Calculated properties

Q: What does DFT-PBE give for Nb5Cu4Si4 (I4/m) (biaxially strained by -0.5% in the (001) plane)?
A: The cell length a is 10.18 Å, the length of lattice vector c is 3.628 Å, the theoretical density is 7.337 g/cm3, the average nearest-neighbor distance ⟨d_NN⟩ is 2.445 Å, the shortest Si–X distance (X in the first shell) is 2.340 Å and the largest Si–ligand distance in the first coordination shell is 2.772 Å.
Experiment gives unstrained Nb5Cu4Si4 (tetragonal, I4/m) a = 10.191, c = 3.6 Å (X-ray diffraction).